Zr8N2O3 (C2/m) by HSE03 -> calculated energy band gap 0.0 eV
PdAg2 (I4/mmm) by r²SCAN -> calculated energy band gap 0.0 eV
Ag4Pd5Mg(110) (P4/mmm), 4.5 Å thin film by r²SCAN -> calculated energy band gap 0.0 eV
BiY4P3S4 (I-42m) by DFT-LDA -> calculated energy band gap 0.0 eV
Pb4MgS4Se(100) (Imm2), 4.1 Å thin film by GGA-PBEsol -> calculated energy band gap 1.8 eV
Ba2GeO4 (Ama2) by GGA-PBEsol -> calculated energy band gap 3.6 eV
Zn4AgAu2(0001) (R-3m), 13.8 Å thin film by HSE -> calculated energy band gap 0.0 eV
LiNbO3-type TiMgO3(11-20) (R3c), 7.6 Å thin film by HSE -> calculated energy band gap 4.8 eV; vs experiment: bulk TiMgO3 (R-3): band gap 3.7 eV (298 K)